DFT results

## orthorhombic Rh7Ir5 (space group Cmmm)
r2SCAN results
interfacial work of adhesion to the α-alumina (0001) surface, computed with r2SCAN: 1.41 J/m²
excess energy per unit area of the interface with (0001)-oriented sapphire at the r²SCAN level: 2.86 J/m²
wetting ratio on sapphire(0001) (r2SCAN): 0.30

## Rh7Ir (space group Fm-3m)
r2SCAN results
interfacial work of adhesion to the α-alumina (0001) surface, computed with r2SCAN: 1.51 J/m²
wetting ratio on sapphire(0001) (r2SCAN): 0.33

## HfZr5C5 (space group Cm), partner: sapphire(0001)
r2SCAN results
interfacial work of adhesion to the α-alumina (0001) surface, computed with r2SCAN: 1.89 J/m²
wetting ratio on sapphire(0001) (r2SCAN): 0.37

## cubic HfSb (space group P213)
r2SCAN results
interfacial work of adhesion to the α-alumina (0001) surface, computed with r2SCAN: 1.19 J/m²

## cubic HfTaRe2 (space group Fm-3m)
r2SCAN results
interfacial work of adhesion to the α-alumina (0001) surface, computed with r2SCAN: 1.35 J/m²
excess energy per unit area of the interface with (0001)-oriented sapphire at the r²SCAN level: 3.64 J/m²
wetting ratio on sapphire(0001) (r2SCAN): 0.22

## orthorhombic BaMg5Tl2 (space group Immm), partner: sapphire(0001), face: (0 1 1)
r2SCAN results
interfacial work of adhesion to the α-alumina (0001) surface, computed with r2SCAN: 1.03 J/m²
wetting ratio on sapphire(0001) (r2SCAN): 0.70

## cubic Zr2MoPd (space group Fm-3m), partner: sapphire(0001), face: (0 0 1)
r2SCAN results
interfacial work of adhesion to the α-alumina (0001) surface, computed with r2SCAN: 1.71 J/m²

## hexagonal Hf5Ge3 (space group P63/mcm)
r2SCAN results
interfacial work of adhesion to the α-alumina (0001) surface, computed with r2SCAN: 2.52 J/m²

## monoclinic Pd6Cu3Sn (space group P21/m)
r2SCAN results
interfacial work of adhesion to the α-alumina (0001) surface, computed with r2SCAN: 0.79 J/m²

## cubic ordered Sr0.5Ca0.5Al2 (space group F-43m)
r2SCAN results
interfacial work of adhesion to the α-alumina (0001) surface, computed with r2SCAN: 1.27 J/m²
wetting ratio on sapphire(0001) (r2SCAN): 0.65

## cubic MoSi (space group P213)
r2SCAN results
interfacial work of adhesion to the α-alumina (0001) surface, computed with r2SCAN: 0.93 J/m²
excess energy per unit area of the interface with (0001)-oriented sapphire at the r²SCAN level: 3.24 J/m²
wetting ratio on sapphire(0001) (r2SCAN): 0.20

## orthorhombic HfTaB2 (space group Amm2)
r2SCAN results
interfacial work of adhesion to the α-alumina (0001) surface, computed with r2SCAN: 1.33 J/m²

## monoclinic Rh3Ir2 (space group P21/m)
r2SCAN results
interfacial work of adhesion to the α-alumina (0001) surface, computed with r2SCAN: 1.59 J/m²